Computed values

the gas-phase reaction ZrCp2Cl2 + HF → ZrCp2FCl + HCl was studied in PBE0-D3(BJ) (remark: not checked against measurements), where its ΔH(298 K) of reaction equals -2.5 kJ mol⁻¹ and its entropy change of the reaction at 298 K and 1 bar equals 12 J/(mol K).
the gas-phase reaction Sn(OiPr)2 → SnH(OiPr) + Me2CO was studied in ωB97M(2)//PBE0-D3(BJ) (remark: not checked against measurements), where its ΔH(298 K) of reaction equals 143.1 kJ mol⁻¹.
Within CCSD(T)//PBE0-D3(BJ), the gas-phase reaction Mg(OiPr)2 + NH3 → Mg(NH2)(OiPr) + iPrOH (remark: not checked against measurements) is found to have a ΔH(298 K) of reaction of 62.6 kJ mol⁻¹.
the vapor-phase ligand metathesis of Ta(CH3)3Cl2 with Al(CH3)3 giving Ta(CH3)4Cl and Al(CH3)2Cl was studied in PW6B95-D3(BJ)//ωB97X-D3(BJ) (remark: not checked against measurements), where its molar reaction enthalpy Δ_rH at T = 298 K equals 26.6 kJ mol⁻¹.
the vapor-phase conversion of TiCl4 to Ti(N(CH3)2)Cl3 by protonolysis with HN(CH3)2 (byproduct HCl) was studied in PBE0-D3(BJ)//ωB97X-D3(BJ) (remark: the same calculation in ωB97M-V missed its lab check on transition metals' reaction enthalpies), where its molar reaction enthalpy Δ_rH at T = 298 K equals 27.4 kJ mol⁻¹.
the gas-phase reaction Pt(acac)2 → Pt(acac) + acac (acac: acetylacetonate) was studied in optB88-vdW//PBE0-D3(BJ) (remark: not checked against measurements), where its enthalpy change for the reaction at 298 K equals 460.0 kJ mol⁻¹.
Within r2SCAN+rVV10//PBE0-D3(BJ), the gas-phase reaction Cu(dmap)2 → Cu(CH3N(CH2)CH2CH(CH3)O) + Hdmap (Hdmap: 1-dimethylamino-2-propanol, dmap: 1-dimethylamino-2-propoxide) (remark: not checked against measurements) is found to have an enthalpy change for the reaction at 298 K of 226.8 kJ mol⁻¹.
Within ωB97M-V//PBE0-D3(BJ), the gas-phase reaction Pd(hfac)2 + NH3 → Pd(NH2)(hfac) + Hhfac (hfac: hexafluoroacetylacetonato) (remark: not checked against measurements) is found to have a ΔH(298 K) of reaction of 165.0 kJ mol⁻¹, a reaction free energy at 298 K and 1 bar of 143 kJ mol⁻¹, a reaction free energy at 500 K and 1 bar of 126 kJ mol⁻¹ and a reaction free energy at 700 K and 1 bar of 108 kJ mol⁻¹.
Within PBE0-D3(BJ), the gas-phase reaction Zn(OMe)2 + NH3 → Zn(NH2)(OMe) + MeOH (remark: not checked against measurements) is found to have a ΔH(298 K) of reaction of 8.6 kJ mol⁻¹ and an entropy change of the reaction at 298 K and 1 bar of 15 J/(mol K).
the gas-phase reaction Si(OCH3)3(CH2CH2CH3) + cyclo[OSiH2OSiH2OSiH2] → Si(OCH3)2(CH2CH2CH3)(OSiH2OSiH2OSiH2OCH3) (second reactant: a molecular model of a siloxane ring of three Si; surface modeled: silica) was studied in ωB97M-V//ωB97X-D3(BJ) (remark: not checked against measurements), where its molar reaction enthalpy Δ_rH at T = 298 K equals -56.9 kJ mol⁻¹, its Gibbs free energy of reaction at 100 °C and 1 bar equals 7.1 kJ mol⁻¹, its Gibbs free energy of reaction at 200 °C and 1 bar equals 25.0 kJ mol⁻¹, its Gibbs free energy of reaction at 300 °C and 1 bar equals 42.9 kJ mol⁻¹ and its Gibbs free energy of reaction at 400 °C and 1 bar equals 60.7 kJ mol⁻¹.
Within r2SCAN-D4//PBE0-D3(BJ), the gas-phase reaction Rh(allyl)(cod) + H2 → RhH(cod) + propene (cod: 1,5-cyclooctadiene) (remark: not checked against measurements) is found to have a ΔH(298 K) of reaction of 115.8 kJ mol⁻¹.
the gas-phase reaction Co(iPr-amd)2 → Co(iPr-amd)(CH3) + CH3CH(CH3)NC(CH3)NCHCH3 (iPr-amd: N,N'-diisopropylacetamidinate) was studied in ωB97M(2)//PBE0-D3(BJ) (remark: not checked against measurements), where its enthalpy change for the reaction at 298 K equals 249.5 kJ mol⁻¹.
the gas-phase reaction HF + SiH(OSiH3)3 → H2 + SiF(OSiH3)3 (second reactant: a molecular model of a hydride; surface modeled: silica) was studied in PW6B95-D3(BJ)//ωB97X-D3(BJ) (remark: not checked against measurements), where its molar reaction enthalpy Δ_rH at T = 298 K equals -144.8 kJ mol⁻¹.
Within CCSD(T)//PBE0-D3(BJ), the gas-phase reaction N2H4 → NH2NH + H (remark: not checked against measurements) is found to have an enthalpy change for the reaction at 298 K of 343.7 kJ mol⁻¹.
Within ωB97M-V//PBE0-D3(BJ), the gas-phase reaction Nb(NtBu)(NEt2)3 + NH3 → Nb(NtBu)(NH2)(NEt2)2 + HNEt2 (remark: not checked against measurements) is found to have a ΔH(298 K) of reaction of 6.8 kJ mol⁻¹, a reaction free energy at 298 K and 1 bar of -6 kJ mol⁻¹, a reaction free energy at 500 K and 1 bar of -18 kJ mol⁻¹ and a reaction free energy at 700 K and 1 bar of -30 kJ mol⁻¹.
the gas-phase reaction SiHCl3 → SiHCl2 + Cl was studied in r2SCAN+rVV10//PBE0-D3(BJ) (remark: not checked against measurements), where its enthalpy change for the reaction at 298 K equals 450.6 kJ mol⁻¹.
Within optB88-vdW//PBE0-D3(BJ), the gas-phase reaction Ir(EtCp)(cod) → Ir(cod) + EtCp (cod: 1,5-cyclooctadiene) (remark: not checked against measurements) is found to have an enthalpy change for the reaction at 298 K of 425.3 kJ mol⁻¹.
Within ωB97M(2)//PBE0-D3(BJ), the gas-phase reaction GaH2(NHMe) → GaH + MeNH2 (remark: not checked against measurements) is found to have a ΔH(298 K) of reaction of 120.8 kJ mol⁻¹.
Within r2SCAN-D4//ωB97X-D3(BJ), the gas-phase abstraction MoO2Br2 + H → MoO2Br + HBr (remark: the same calculation in ωB97M-V missed its lab check on transition metals' reaction enthalpies) is found to have a molar reaction enthalpy Δ_rH at T = 298 K of 5.9 kJ mol⁻¹.
the gas-phase reaction Al(iBu)Cl2 → AlHCl2 + Me2C=CH2 was studied in ωB97M-V//PBE0-D3(BJ) (remark: not checked against measurements), where its ΔH(298 K) of reaction equals 114.5 kJ mol⁻¹, its reaction free energy at 298 K and 1 bar equals 68 kJ mol⁻¹, its reaction free energy at 500 K and 1 bar equals 34 kJ mol⁻¹ and its reaction free energy at 700 K and 1 bar equals 0.0 kJ mol⁻¹.
Within PW6B95-D3(BJ)//ωB97X-D3(BJ), the gas-phase reaction Al(CH3CH(CH3)O)(CH3)2 + Si(OH)(NH2)3 → Al(CH3CH(CH3)O)(OSi(NH2)3)(CH3) + CH4 (second reactant: a molecular model of a silanol on nitride; surface modeled: silicon nitride) (remark: not checked against measurements; the new group bends back onto the metal, which a surface may not allow) is found to have a molar reaction enthalpy Δ_rH at T = 298 K of -212.6 kJ mol⁻¹.
Within r2SCAN-D4//ωB97X-D3(BJ), the gas-phase ligand exchange MoI4 + Si2H6 → MoHI3 + SiH3SiH2I (remark: not checked against measurements) is found to have a molar reaction enthalpy Δ_rH at T = 298 K of 54.7 kJ mol⁻¹.
Within r2SCAN-D4//ωB97X-D3(BJ), the gas-phase reaction MoO2Br2 + Si(OH)2(OSiH3)2 → MoO2(OSi(OH)(OSiH3)2)Br + HBr (second reactant: a molecular model of a geminal silanol; surface modeled: silica) (remark: not checked against measurements) is found to have a molar reaction enthalpy Δ_rH at T = 298 K of 3.2 kJ mol⁻¹.
Within ωB97M-V//ωB97X-D3(BJ), the IrCl2 + HCl abstraction channel of the gas-phase H + IrCl3 reaction (remark: this method missed its lab check on transition metals' reaction enthalpies; strong spin-orbit coupling is left out) is found to have a molar reaction enthalpy Δ_rH at T = 298 K of -208.4 kJ mol⁻¹, a Gibbs free energy of reaction at 100 °C and 1 bar of -214.3 kJ mol⁻¹, a Gibbs free energy of reaction at 200 °C and 1 bar of -215.4 kJ mol⁻¹, a Gibbs free energy of reaction at 300 °C and 1 bar of -216.3 kJ mol⁻¹ and a Gibbs free energy of reaction at 400 °C and 1 bar of -217.0 kJ mol⁻¹.
Within ωB97M-V//PBE0-D3(BJ), the gas-phase reaction AlH2Cp → AlH + CpH (remark: this method missed its lab check) is found to have an enthalpy change for the reaction at 298 K of 198.8 kJ mol⁻¹.
the reaction SiH3N(CH3)2(g) + Si2H6(g) → CH3N(CH3)SiH2SiH3(g) + SiH4(g) was studied in CCSD(T)//ωB97X-D3(BJ) (remark: not checked against measurements), where its molar reaction enthalpy Δ_rH at T = 298 K equals 3.3 kJ mol⁻¹.
Within r2SCAN+rVV10//PBE0-D3(BJ), the gas-phase reaction BH2N(C(CH3)(NCH3))(CH3) → BHN(C(CH3)(NCH3))(CH3) + H (remark: not checked against measurements) is found to have an enthalpy change for the reaction at 298 K of 342.5 kJ mol⁻¹.
Within ωB97M-V//PBE0-D3(BJ), the gas-phase reaction GeMe3(OEt) → GeMe3(OH) + C2H4 (remark: not checked against measurements) is found to have a ΔH(298 K) of reaction of 57.5 kJ mol⁻¹, a reaction free energy at 298 K and 1 bar of 9 kJ mol⁻¹, a reaction free energy at 500 K and 1 bar of -26 kJ mol⁻¹ and a reaction free energy at 700 K and 1 bar of -61 kJ mol⁻¹.
Within r2SCAN-D4//PBE0-D3(BJ), the gas-phase reaction Nb(OtBu)5 + H2O → Nb(OH)(OtBu)4 + tBuOH (remark: not checked against measurements) is found to have a ΔH(298 K) of reaction of -3.1 kJ mol⁻¹.
Within ωB97M(2)//PBE0-D3(BJ), the gas-phase reaction Al(EtCp)Cl2 → Al(CH3)Cl2 + cyclo[C(CH2)CHCHCHCH] (remark: not checked against measurements) is found to have an enthalpy change for the reaction at 298 K of 156.8 kJ mol⁻¹.
the gas-phase reaction CF2CCHC(CF2)OH → CF2CCCCF2 + H2O was studied in optB88-vdW//PBE0-D3(BJ) (remark: not checked against measurements), where its enthalpy change for the reaction at 298 K equals 104.0 kJ mol⁻¹.
Within CCSD(T)//PBE0-D3(BJ), the gas-phase reaction TaF4(OEt) → TaF4(OH) + C2H4 (remark: not checked against measurements) is found to have a ΔH(298 K) of reaction of 71.0 kJ mol⁻¹.